Calculated properties

Mn7Ni (Pmmm, No. 47) by DFT (PBEsol) (remark: doubtful) -> electronic density of states near the Fermi level (within about 0.2 eV) 1.252 states/eV per atom, degree of spin polarisation around EF 16.37 %, maximum atom-resolved spin moment 1.598 μ_B
Ta3Au5 (P4/mmm, No. 123) by DFT (r2SCAN) -> density ρ 18.11 g cm⁻³, avg. NN distance rNN 2.824 angstrom, length of lattice vector a 3.496 angstrom, lattice constant c 11.46 angstrom, mean bond length between the Ta site and its 10 nearest neighbours 2.855 angstrom
Mn5Co (Cmmm, No. 65) by PET-OMat-S (machine-learned potential) (remark: without LO-TO splitting) -> highest optical phonon frequency at Γ 265 cm-1
CoAu2Ga2 (P3m1, No. 156) by PET-OMat-S (machine-learned potential) -> B0 104 GPa
W3S2Se2Te2 (P3m1, No. 156), under 1 GPa pressure by r²SCAN+rVV10 -> CBM effective mass 0.56 m0
Sc2TaMn3 (P4/mmm) by MACE-MPA-0 (machine-learned potential) -> cell volume per atom 15.9 Å^3/atom
Pb2TiSnO6 (Fm-3m, No. 225) by DFT (r2SCAN) -> directionally averaged hole effective mass (harmonic mean) 0.574 m0
Ba2CaMoO6 (I4/m, No. 87) by DFT (PBEsol) -> C33 233.9 GPa, C44 23.13 GPa, Voigt-Reuss-Hill Poisson ratio ν_VRH 0.338, longitudinal sound speed in the polycrystalline material 5.582 km/s, polycrystalline shear wave velocity 2.765 km/s, elastic Debye temperature θD 379.3 K